Computed values

According to r2SCAN meta-GGA, a Bi substitutional (Bi_C) in cubic C in No. 227 (charge state +1) has an on-site force constant of Bi (in any direction) of 57.1 eV/Å².
According to DFT (PBEsol), Bi on the Mg site (Bi_Mg) in rocksalt MgO (charge state +1) has an on-site force constant of Bi (in any direction) of 21.8 eV/Å².
At the HSE06 hybrid DFT level, Al-site Bi in α-aluminum oxide (neutral) shows an on-site force constant of Bi (softest direction) of 18.2 eV/Å², an on-site force constant of Bi (intermediate direction) of 31.3 eV/Å² and an on-site force constant of Bi (stiffest direction) of 31.3 eV/Å².
At the r2SCAN meta-GGA level, Bi on the C site (Bi_C) in 4H-SiC (4H, hexagonal C site, charge state +1) shows an on-site force constant of Bi (softest direction) of 27.5 eV/Å², an on-site force constant of Bi (intermediate direction) of 28.0 eV/Å² and an on-site force constant of Bi (stiffest direction) of 28.0 eV/Å².
According to DFT (PBEsol), Bi on Zn's site in wurtzite ZnO in P63mc (charge +1) has an on-site force constant of Bi (softest direction) of 16.1 eV/Å², an on-site force constant of Bi (intermediate direction) of 17.2 eV/Å² and an on-site force constant of Bi (stiffest direction) of 17.2 eV/Å².